## Ge5SSe2Te2 (space group Cm, No. 8)
PBEsol results
remark: doubtful: the gap is so narrow that the bands may be inverted
hole eff. mass (directional harmonic avg.): 0.079 mₑ